Computed values

We ran r²SCAN on aluminum arsenide (F-43m, No. 216) (under equibiaxial tensile strain in the (100) plane, relaxed along the normal) and found that its average in-plane true stress at 12% biaxial strain is 10.2 GPa, its average in-plane true stress at 14% biaxial strain is 11.4 GPa, its average in-plane true stress at 16% biaxial strain is 12.5 GPa, its average in-plane true stress at 18% biaxial strain is 13.5 GPa, its average in-plane true stress at 20% biaxial strain is 14.2 GPa and its average in-plane true stress at 22% biaxial strain is 14.7 GPa.
We ran CCSD(T) with measured sublimation enthalpies on the reaction Pt(MeCp)(CH3)3(g) + CH3CH(CH3)OH(g) → Pt(s) + cyclo[C(CH2)CHCHCHCH](g) + CH3C(CH3)O(g) + 3 CH4(g) and found that its change in enthalpy on reaction, ΔH, at 298 K is -1.43 eV.
We ran r²SCAN on Mn on Al's site in YAl3N4 (Cm) (an ordered alloy, on the 2a site with 4 N neighbours at a mean 1.95 Å) and found that its number of unpaired electrons per defect of charge +3 is 1, its number of unpaired electrons per defect of charge +1 is 3, its number of unpaired electrons per defect of charge 0 is 4, its number of unpaired electrons per defect of charge -1 is 5, its Mn site-projected magnetic moment inside the PAW augmentation sphere, defect charge +3 is 1.13 μB and its Mn site-projected magnetic moment inside the PAW augmentation sphere, defect charge +1 is 2.93 μB.
We ran r²SCAN on interstitial oxygen in amorphous InGaZnO4 quenched at 270 K/ps (charge 0, as a peroxide ion, with O bonded to Zn at 2.01 Å, Zn at 2.05 Å, In at 2.34 Å, and O bonded to Zn at 2.06 Å, Ga at 2.14 Å) (remark: a learned potential made the glass) and found that its internuclear separation of the bonded O–O pair is 1.487 angstrom, its wavenumber of the highest harmonic normal mode of the defect in a frozen host is 844 cm⁻¹ and its mean atoms-in-molecules (AIM) charge of that oxygen is -0.71 e.